Crystal  Symmetry  Case  Method  Remark  Result
WTiBi2O8  C2  +1.2% uniaxial strain along [010]  DFT-PBE  -  electron effective mass 0.86 electron masses
ZnLi2O4  I4_1/amd  -  DFT-PBEsol  -  volume 9.6 Å³ per atom
ZrN  P6_3/mmc  -3% biaxial strain in the (0001) plane  DFT (LDA)  doubtful  mean Fermi velocity 5.079 10⁵ m/s
Hf3CN2  C2/m  -2% biaxial strain in the (001) plane  AM05  -  volume 11.3 Å³ per atom
Hf2Ti2S7Se  Cm  -  GLLB-SC  -  electron effective mass 0.50 electron masses
TaAlBa2O6  P4/mmm  -1% biaxial strain in the (001) plane  DFT-PBEsol  -  static dielectric constant 35.4
ThTi2O6  C2/m  +3% uniaxial strain along [001]  DFT (r2SCAN)  -  lowest optical phonon at the zone centre (negative if imaginary) 112.5 cm⁻¹
Pt2SnSi  Pmc21  -  PET-MAD-S 1.6 (machine-learned potential)  -  shear modulus (Hill average) 24.73 GPa; Young's modulus (Hill average) 67.66 GPa
AuCu3-type Sn3Y  -  -  WC  doubtful  density of states within about 0.4 eV of the Fermi level 0.472 states/eV per atom
In2S3  R-3m  -1.5% biaxial strain in the (0001) plane  r2SCAN+rVV10  -  lowest optical phonon at the zone centre (negative if imaginary) -68.60 cm⁻¹
TiCoRuTa  P4mm  -  PET-OMat-S (machine-learned potential)  -  elastic constant C44 78.67 GPa; Poisson's ratio (Hill average) 0.335; longitudinal speed of sound in a polycrystal 5.234 km/s; transverse speed of sound in a polycrystal 2.610 km/s; elastic Debye temperature 356.3 K
VTa3O10  Pm  at 5 GPa  DFT (r2SCAN)  -  hole mass (harmonic mean over directions) 2.554 m_e